First-principles data

NbVF$_6$ [P$\bar{1}$] was studied in r2SCAN+U fit to orders, where its spin-wave stiffness D from energy mapping equals 33 meV Å².